1. FeRuSi (iron ruthenium silicide) in Pnma: PBEsol ωln 23.2 meV, λ⟨ω²⟩ 207 meV²